Calculated properties

| Crystal | Symmetry | System | Method | Remark | Result |
|---|---|---|---|---|---|
| hexagonal titanium diboride | #191 | vanadium replacing titanium | RPBE on r2SCAN geometries | not checked against measurements; may not be converged with the cell's size | V impurity formation energy, referenced to bulk V and bulk Ti 0.97 eV |
| Ge at the Σ9 symmetric tilt grain boundary with [1-10] tilt axis and (114) habit plane in fcc Rh | - | 1 solute atom per 1.23 nm² | DFT-PBEsol | only its sign in r2SCAN was checked against measurements; the fracture surfaces are metastable | Rice-Wang change in work of separation per solute atom, solute at its most stable site on either fracture surface (negative if embrittling) -1.10 eV |
| adsorbed Al(CH3)2 on dmap-precovered (2.4 nm⁻²) Al/Ni-terminated NiAl(110) | - | 1.64 nm² cell, dmap: 1-dimethylamino-2-propoxide | RPBE//rev-vdW-DF2 | the same calculation in rev-vdW-DF2 missed its lab check on clean surfaces; the layer rearranges into a higher form than its reference, and a lower one may exist; the layer has a lower arrangement that the search missed; the clean surface's cell may differ in width | E_ads − E_ads(clean surface), positive if weaker -0.05 eV |
| gas-phase protolysis MoHCp(CO)3 + CH3OH → Mo(CH3O)Cp(CO)3 + H2 | - | - | PBE0-D3(BJ) on a saddle from the learned potential OrbMol-v2 | not checked against measurements; DFT didn't confirm this saddle | singlet TS electronic energy with respect to the isolated reactants 225.2 kJ/mol |
| hydroxylated monoclinic HfO2(-111) surface (2.3 terminal OH/nm², 2.3 bridging OH/nm²) | - | C atom (bonded to 3 H and B; one of 2 alike) of intact adsorbed BMe3, at a coverage of 0.76/nm² | r2SCAN ΔSCF on r2SCAN+rVV10 geometries | not checked against measurements | core-level C 1s binding-energy shift (relative to C bonded to 3 H and B in gaseous BMe3) -1.97 eV; initial-state part of the C 1s shift (relative to C bonded to 3 H and B in gaseous BMe3) -0.85 eV; final-state (screening) part of the C 1s shift (relative to C bonded to 3 H and B in gaseous BMe3) -1.12 eV |
| magnesium- and tin-codoped wurtzite GaN, with 16.7% and 16.7% of cation sites occupied, respectively | - | 0 GPa, one Ga32Mg8Sn8N48 quasirandom supercell, spatially uniform +P to −P switching through P6_3/mmc | DFT (r2SCAN) | the same calculation in r2SCAN+rVV10 missed its lab check; real films switch at far lower fields | homogeneous-switching coercive field from the path's steepest slope, forward 33.0 MV/cm; intrinsic coercive field from max. dE/dP along the path, backward switching 32.6 MV/cm |
| amorphous In-Ga-Zn-O (In:Ga:Zn = 3:1:2) | - | O atom (neighbours In at 2.09 Å (which has 5 O), In at 2.10 Å (5 O), In at 2.15 Å (5 O)), defect-free quenched configuration #6, spectral broadening 1 eV, measured ZnO peak used as the energy calibration standard | r2SCAN with a full core hole | such values missed their lab check; a learned potential made the glass | oxygen K-edge XAS onset (0.25 Mb cross-section threshold) 531.24 eV; spectral centroid Ec of the oxygen K-edge absorption in the range 528 to 548 eV 538.11 eV; O K-edge XANES peak energy (peak 1 of 5) 532.7 eV; O K-edge XAS peak position (peak 2 of 5) 535.5 eV; energy of the 3rd of 5 peaks in the O K-edge XAS spectrum 538.4 eV; O K-edge XAS peak position (4th of 5 peaks) 542.2 eV |
| monoclinic InAl7N8 | #8 | strontium replacing indium (SrIn), atomically ordered alloy | r2SCAN with HSE06 band edges + a polaron self-interaction correction | this method missed its lab check on levels | zero-phonon line energy E_ZPL for capture of an electron by the defect with charge 0 2.72 eV; structural relaxation energy after a defect of charge 0 captures an electron 0.72 eV; mean phonon energy ħω for electron capture at q = 0 69 meV; lower bound on the Huang–Rhys factor S for electron capture in charge state 0 10.4; classical ΔEb for nonradiative electron capture at charge 0 1.39 eV; full width at half maximum of the emission band at 300 K for electron capture at charge 0 0.56 eV |
| amorphous Si2N2O surface carrying 1.7 NH2, 3.4 OH and 3.4 NH per nm², with 6.8 HF per nm² adsorbed | - | removal of one surface atom as SiF4(g), 1.18 nm² supercell | r2SCAN+rVV10 | not checked against measurements; a rebuilt layer, which a real surface needn't reach; an upper bound; one patch of a glass that a learned potential made; the starting surface has a lower form | removal energy at the easiest site found, with any ligands taken from the surface 2.15 eV |
| 2H-aluminium nitride | - | calcium replacing aluminum paired with magnesium replacing aluminum (CaAl–MgAl), charge -1, spin 1/2, about Cs symmetry, nucleus: Ca with 5 N at 2.18 to 2.89 Å, part of the defect, 2.19 Å from the atom with the most spin | r2SCAN on HSE06 geometries | the isotropic part lacks core polarization | isotropic ⁴³Ca hyperfine coupling a -14.2 MHz; anisotropic ⁴³Ca hyperfine constant b (A∥ = a + 2b) -8.51 MHz |
| beta-Ga2O3 | C2/m | F on O's site next to Ti on Ga's site, charge +1, spin 1/2, on the O site with 3 Ga at a mean 1.91 Å and the Ga site with 6 O at a mean 2.00 Å, about C1 symmetry, nucleus: F with 1 Ga at 1.93 Å and 1 Ti at 2.14 Å, part of the defect, 2.14 Å from the atom with the most spin | PBEsol on HSE06 geometries | in a test radical the isotropic part was over 25% off the all-electron value | ¹⁹F isotropic hfc constant 10.3 MHz; ¹⁹F axial hyperfine parameter (A∥ − a_iso)/2 13.1 MHz |
| (10-10) surface of β-Si3N4 bearing 4.5 NH2 and 4.5 NH per square nanometer | - | band of the antisymmetric C-H stretch of CH3 bonded to N (the highest in wavenumber of 3 such; 5 modes per cell) at the reacting site after the step N-H* + Hf(NMe2)4 → N-Hf(NMe2)3* + HNMe2, 1.3 nm² surface cell | DFT-PBEsol | such values missed their lab check in r2SCAN+rVV10; the product may have lower forms | intensity-weighted ⟨ν̃_harm⟩ 2981 cm^-1 |